Calculated properties

compound  space group  case  functional  remark  ΔEf [eV]  experimental value
AgAlTe₂ (silver aluminum telluride)  R3̄m  neutral Vac_Te defect, relative to the pure elements, supercell of 28 atoms  RPBE  doubtful: it includes the strain energy of another functional's geometry  0.2  -
AlIn₅PAs₅  P1  neutral P_As defect (site 2 of 5), relative to the pure elements, supercell of 24 atoms  PET-OMat-S+D3(BJ) (machine-learned potential)  -  -0.1  -
Mo₂S₂SeTe  P3m1  neutral Se_Mo defect (next to 3 S and 3 Te), relative to the pure elements, supercell of 24 atoms  rVV10  -  4.1  -
Ge₅Si₂C₅  Pm  neutral C_Si defect (3-fold site), relative to the pure elements, supercell of 24 atoms  PET-MAD-S 1.6 (machine-learned potential)  -  3.8  -
In₂AlGaS₆ (indium aluminum gallium sulfide)  R3  neutral Ga_In defect (site 1 of 2), relative to the pure elements, supercell of 30 atoms  MACE-MPA-0 (machine-learned potential)  -  0.2  -
vacancy-ordered double perovskite SnCs₂Cl₆  -  neutral Vac_Cl defect, relative to the pure elements, supercell of 36 atoms  SevenNet-0+D3(BJ) (machine-learned potential)  -  1.7  -
fcc Ti  -  neutral Vac_Ti defect, relative to the pure elements, supercell of 27 atoms  PET-OMAD-S (machine-learned potential)  -  1.6  Ti (P63/mmc): vacancy formation energy = 1.27 eV
SnPtSe₄ (tin platinum selenide)  P3̄m1  neutral Sn_Se defect (next to 3 Pt), relative to the pure elements, supercell of 24 atoms  PET-MAD-S 1.6 (machine-learned potential)  doubtful: it includes the strain energy of another functional's geometry  0.7  -
Mg3Zn5O8  P3m1  neutral Mg vacancy (site 3 of 3), 48-atom cell, from the pure elements  MACE-MPA-0 (machine-learned potential)  -  6.9  -
intermetallic Ag₂Cu₂Al  I4mm  neutral Vac_Ag defect (next to 8 Ag and 5 Cu), relative to the pure elements, supercell of 25 atoms  PET-MAD-S 1.6 (machine-learned potential)  -  1.1  -
Ga₂TeSe  P6₃mc  neutral Gaᵢ defect, relative to the pure elements, supercell of 32 atoms  PBE+D3  doubtful: it includes the strain energy of another functional's geometry  1.2  -
willemite-II Si₃N₄  -  neutral Hᵢ defect, 28-atom simulation cell, Si-rich chemical potentials  r2SCAN+D3(BJ)  doubtful: it includes the strain energy of another functional's geometry  3.7  -